DFT results

Formula	Method	Remark	Result
crystalline AuNb on top of amorphous Al2O3, with 2 O/nm² at the interface	r2SCAN meta-GGA	a learned potential made the glass	metal work function after separation from the dielectric 4.752 eV; W_sep (unrelaxed) 2.624 J/m^2
Al0.6875Ga0.3125P/GaAs0.5P0.5 on Al0.0625Ga0.9375P(001)	HSE06 with spin–orbit coupling	-	CBM of the second layer relative to the first layer 0.410 eV; VBM of the first layer relative to the second layer -0.797 eV; computed energy gap of the first layer 2.206 eV; computed energy gap of the second layer 1.819 eV